monoclinic ordered In₀.₄Al₀.₆N (C2, #5), (100) face, film thickness 7.3 Å | HSE06 | E_vac − E_VBM: 4.49 eV
hexagonal K₄Na₂AsBi (P6̄m2, #187), Sn_{Bi} defect, 1/4 substitution | r2SCAN | substitutional energy: 1.58 eV
HfAu2 (I4/mmm) | r2SCAN | density of states within about 0.4 eV of the Fermi energy: 0.454 states/eV per atom
orthorhombic HfZrNb₃MoN₆ (Amm2, #38) | r²SCAN+SOC (remark: doubtful: it includes the strain energy of another functional's geometry) | formation energy referenced to the Amm2 phases of Hf₂Nb₃MoN₆ and Zr₂Nb₃MoN₆: 1.984 meV/atom
orthorhombic Ca₄AgCuN₂ (Amm2, #38), (010) face, film thickness 3.5 Å | HISS | calculated VBM–CBM gap: 0.60 eV
cubic Ti₃Bi (Pm3̄n, #223), Si_{Bi} defect, 1/8 substitution | LDA | density of states within about 0.4 eV of the Fermi energy: 1.451 states/eV per atom
Ni4ZnO5 (C2/m) | r2SCAN (remark: not the ground state) | largest local magnetic moment (spin contribution): 1.690 μ_B
orthorhombic FeCoNi₄ (Pmm2, #25), (110) face, film thickness 4.0 Å | r2SCAN | specific surface energy: 2.18 J/m²
tetragonal Si₃Ge₂Sn (I4̄m2, #119), (100) face, hydrogen-terminated film, 4.0 Å thick | r2SCAN | calculated VBM–CBM gap: 1.61 eV
LaSc2Ni (P4/mmm), Mn substituting for Ni, 1 in 8 | r²SCAN+rVV10 | density of states within about 0.4 eV of the Fermi energy: 1.052 states/eV per atom
monoclinic ordered Cd₀.₆Zn₀.₄S₀.₄Te₀.₆ (Cm, #8) | r2SCAN | a-axis length: 7.463 Å | b-axis lattice constant: 4.309 Å | c: 17.92 Å
monoclinic Cu₂In₂Sb (C2/m, #12), Pt_{Cu} defect, 1/12 substitution | PET-OMat-S (machine-learned potential) (remark: doubtful: it relaxed to a cell whose proportions differ from the given one's by over 8%) | substitutional energy: -0.96 eV